Calculated properties

r2SCAN+rVV10 run on a-SiO2 surface at a coverage of 4.1 F nm⁻², etch step (*O)SiF3 + H(g) → *OH + SiF3(g) (H• breaking the last Si-O back bond, from the O side; once the site has reacted with 1 HF), site Si initially bonded to F (1.56 Å), F (1.57 Å), F (1.57 Å) and O (1.61 Å), breaking the 1.61 Å bond, 1.45 nm² cell (remark: one patch of a glass that a learned potential made; one site of one small amorphous model; the surface is metastable, as it has a lower form) finished: Δμ⊥ per cell (outward positive, post-step minus pre-step surface, any gas product gone) = -0.12 e Å
r2SCAN+rVV10 run on H-terminated Ge(111) (one H per surface Ge atom), etch step (*Ge)Ge(OH)3 + H2O(g) → *GeH + Ge(OH)4(g) (H2O breaking the last Ge-Ge back bond; once the site has reacted with 2 H2O), simulation cell of 1.25 nm² finished: change in surface-normal dipole per cell at the TS vs. the pre-reaction surface (outward positive) = 0.04 e Å, Hirshfeld atomic charge q(O) of the reacting atom at the TS = -0.14 e, Hirshfeld atomic charge q(H) of the reacting atom at the TS = 0.11 e